Bi1 Cu1 O1 Se1 (P4/nmm), at 7.5 GPa | r2SCAN | lattice constant a 3.855 Å | lattice constant c 8.675 Å | density 9.466 g/cm³ | mean distance to the nearest neighbour 2.380 Å | shortest distance from Bi to its first shell of neighbours 2.300 Å | longest distance from Bi to its first shell of neighbours 2.300 Å; vs observed: Bi1 Cu1 O1 Se1 (ZrCuSiAs type, P4/nmm) at ambient pressure: a = 3.927, c = 8.929 Å, density 8.9 g/cm³ (298 K, theoretical density from lattice parameters)
ordered GeS1.75Se0.25 (R3m) | PBE | formation energy -0.17 eV/atom